Simulation summary

crystal; theory; remark; log10(k_f/s⁻¹) at 200 °C; log10(k_f/s⁻¹) at 300 °C; log10(k_f/s⁻¹) at 400 °C; log10 of the reverse rate constant in s⁻¹ at 300 °C, per site at unit coverages; log10 of the reactive sticking coefficient at 300 °C
the reaction CO2* → CO* + O* on Mo(321); harmonic transition-state theory on r²SCAN+rVV10//rev-vdW-DF2; the same calculation in rev-vdW-DF2 missed its lab check on barriers; 8.3; 9.1; 9.7; -3.0; 0.0